Computed values

the lithium indium hydride LiInH$_4$ (space group I4$_1$/a, tetragonal) was studied in DFT-r2SCAN, where its ρ equals 3.08 g/cc, its ΔE vs. competing phases equals 153 meV/atom and its cohesive energy equals 2.22 eV atom⁻¹.
CdCsBrCl$_2$ (space group P4/mmm, tetragonal) was studied in r2SCAN+rVV10, where its ρ equals 4.39 g/cc, its ΔE vs. competing phases equals 12 meV/atom and its cohesive energy equals 2.97 eV atom⁻¹.
Within DFT-PBE, the sodium uranium antimonide Na$_3$U$_2$Sb$_3$ (space group P6$_3$/mcm, hexagonal) is found to have a ρ of 6.55 g/cc, a ΔE vs. competing phases of 76 meV/atom, a cohesive energy of 3.25 eV atom⁻¹ and a density of states at the Fermi level of 1.20 per eV per atom.
Within DFT-r2SCAN, the sodium lutetium tin oxide Na$_3$LuSnO$_5$ (space group C2/m, monoclinic) is found to have a ρ of 5.89 g/cc, a ΔE vs. competing phases of 29 meV/atom and a cohesive energy of 4.85 eV atom⁻¹.
AgBiTe2 (space group P4/mmm) was studied in r2SCAN+rVV10, where its ρ equals 8.10 g/cc, its ΔE vs. competing phases equals 120 meV/atom, its cohesive energy equals 2.76 eV atom⁻¹ and its density of states at the Fermi level equals 0.28 per eV per atom. In experiments on AgBiTe2 (phase not stated), the density is 8.14 g/cm³ (X-ray density).
Within DFT-r2SCAN, the vanadium rhenium gallium carbide V$_4$ReGaC$_4$ (space group P-6m2, hexagonal) is found to have a ρ of 8.18 g/cc, a ΔE vs. competing phases of 32 meV/atom, a cohesive energy of 6.43 eV atom⁻¹ and a density of states at the Fermi level of 0.46 per eV per atom.
Within r2SCAN+rVV10, the lithium silver copper oxide LiAgCu$_2$O$_4$ (space group C2/m, monoclinic) is found to have a ρ of 6.13 g/cc and a cohesive energy of 3.95 eV atom⁻¹.
Within DFT-PBE, the rhenium boride ReB (space group Cmcm, orthorhombic) is found to have a ρ of 16.02 g/cc, a ΔE vs. competing phases of 264 meV/atom, a cohesive energy of 7.12 eV atom⁻¹ and a density of states at the Fermi level of 0.49 per eV per atom.